Simulation summary

## ZrTaN (P4/nmm, tetragonal), along: 0 0 1
r²SCAN results
ideal tensile strength (ITS): 25.5 GPa
strain at ultimate tensile strength (UTS): 13 %